LaAuOS (P4/nmm); GW (G0W0 from HSE06); calculated band gap 1.5 eV
tin oxide SnO₂ (Pbca), biaxially strained by +1.5% in the (001) plane; rev-vdW-DF2; calculated band gap 0.7 eV [experiment: unstrained SnO2 (tetragonal, P42/mnm): band gap 3.6 eV]
MgYNO (Pmc2₁); vdW-DF3-opt2; calculated band gap 1.4 eV
magnesium zinc telluride MgZn₂Te₃ (P3m1), using the MgCd₂Te₃ cell parameters; r2SCAN meta-GGA; calculated band gap 1.3 eV
gallium aluminum phosphide Ga₂AlP₃ (P3m1); HSE06 hybrid DFT; calculated band gap 2.3 eV
Sb₄S₃SeTe₂ (R3m); vdW-DF3-opt2; calculated band gap 0.2 eV
Rb₅AgSOTe (P4mm); MN12-SX; calculated band gap 1.5 eV
scandium gallium aluminum nitride ScGaAl₂N₄ (P4̄2m), biaxially strained by +0.5% in the (001) plane; HSE06 hybrid DFT; calculated band gap 4.3 eV
BiScSeTe₂ (R3̄m); r2SCAN+rVV10; calculated band gap 1.0 eV
CaCdPH (R3̄m); HSE06 hybrid DFT; calculated band gap 1.8 eV
CsNaSe (P-6m2); HSE06 hybrid DFT; calculated band gap 2.6 eV
intermetallic NbAu₂ (P6/mmm), external pressure of 8 GPa; HSE06 hybrid DFT; calculated band gap 0.0 eV
rubidium potassium lanthanum bromide RbK₂LaBr₆ (R3), biaxially strained by +0.5% in the (0001) plane; N12-SX; calculated band gap 5.8 eV
LiNbO3-type ZnGeO₃ (R3c); PBE0; calculated band gap 4.4 eV
mercury cadmium oxide HgCd₃O₄ (Pmmm), ε = +3% along [010], all other strain components zero; HSE06 hybrid DFT; calculated band gap 0.0 eV
NbSi₂C₃ (P3m1); HSE06 hybrid DFT; calculated band gap 0.0 eV